First-principles data

Calculations on Mg2Pt3Ga2 [R-3m] with r2SCAN yield an interband ε2 (3 eV) of 8.8 and an interband ε2 (5 eV) of 6.2.
With r2SCAN, we obtain for Mg2TiIr5Si2 [P4/mbm] an interband ε2 (3 eV) of 18 and an interband ε2 (5 eV) of 8.6.
With r2SCAN, we obtain for NbMoZn4 [F-43m] an interband ε2 (0.5 eV) of 50, an interband ε2 (0.75 eV) of 31, an interband ε2 (1 eV) of 30, an interband ε2 (1.25 eV) of 30, an interband ε2 (1.5 eV) of 29 and an interband ε2 (2 eV) of 27.
Calculations on Ti2Fe3Al [P4/mmm] with r2SCAN yield an interband ε2 (0.5 eV) of 14, an interband ε2 (0.75 eV) of 12, an interband ε2 (1 eV) of 6.6, an interband ε2 (1.25 eV) of 12, an interband ε2 (1.5 eV) of 21 and an interband ε2 (2 eV) of 27.
Calculations on Y3NiPt2Sn3 [P-62m] with r2SCAN yield an interband ε2 (3 eV) of 18 and an interband ε2 (5 eV) of 9.4.
With r2SCAN, we obtain for CaCuZn4 [Pmma] an interband ε2 (3 eV) of 10 and an interband ε2 (5 eV) of 3.4.
Calculations on TaNi2Se2S [P21/m] with r2SCAN+rVV10 yield an interband ε2 (0.5 eV) of 22, an interband ε2 (0.75 eV) of 14, an interband ε2 (1 eV) of 6.5, an interband ε2 (1.25 eV) of 6.8, an interband ε2 (1.5 eV) of 6.3 and an interband ε2 (2 eV) of 10.
Calculations on Sc5Rh4Pt [P4/mmm] with r2SCAN yield an interband ε2 (0.5 eV) of 83, an interband ε2 (0.75 eV) of 48, an interband ε2 (1 eV) of 32, an interband ε2 (1.25 eV) of 21, an interband ε2 (1.5 eV) of 16 and an interband ε2 (2 eV) of 9.2.
Calculations on SrAgGe2 [P21/m] with r2SCAN yield an interband ε2 (0.5 eV) of 10, an interband ε2 (0.75 eV) of 11, an interband ε2 (1 eV) of 18, an interband ε2 (1.25 eV) of 17, an interband ε2 (1.5 eV) of 16 and an interband ε2 (2 eV) of 13.
Calculations on ordered SrIn0.5Ga1.5 [Fmmm] with r2SCAN yield an interband ε2 (0.5 eV) of 15, an interband ε2 (0.75 eV) of 19, an interband ε2 (1 eV) of 17, an interband ε2 (1.25 eV) of 11, an interband ε2 (1.5 eV) of 15 and an interband ε2 (2 eV) of 15.
With r2SCAN, we obtain for LaAu2ZnSi [I-4m2] an interband ε2 (0.5 eV) of 30, an interband ε2 (0.75 eV) of 34, an interband ε2 (1 eV) of 29, an interband ε2 (1.25 eV) of 27, an interband ε2 (1.5 eV) of 25 and an interband ε2 (2 eV) of 24.
Calculations on Rh2Ga5 [C2/c] with r2SCAN yield an interband ε2 (0.5 eV) of 22, an interband ε2 (0.75 eV) of 26, an interband ε2 (1 eV) of 24, an interband ε2 (1.25 eV) of 31, an interband ε2 (1.5 eV) of 34 and an interband ε2 (2 eV) of 25.
Calculations on YPdSb [P63mc] with r2SCAN yield an interband ε2 (0.5 eV) of 15, an interband ε2 (0.75 eV) of 11, an interband ε2 (1 eV) of 10, an interband ε2 (1.25 eV) of 9.0, an interband ε2 (1.5 eV) of 8.7 and an interband ε2 (2 eV) of 14.
With r2SCAN, we obtain for ScGa5 [Cmmm] an interband ε2 (0.5 eV) of 121, an interband ε2 (0.75 eV) of 94, an interband ε2 (1 eV) of 78, an interband ε2 (1.25 eV) of 61, an interband ε2 (1.5 eV) of 52 and an interband ε2 (2 eV) of 37.
With r2SCAN+rVV10, we obtain for PdPt4Te8 [R-3m] an interband ε2 (3 eV) of 8.5 and an interband ε2 (5 eV) of 8.3.
Calculations on CaCo2C2 [I4/mmm] with r2SCAN yield an interband ε2 (3 eV) of 9.2 and an interband ε2 (5 eV) of 7.8.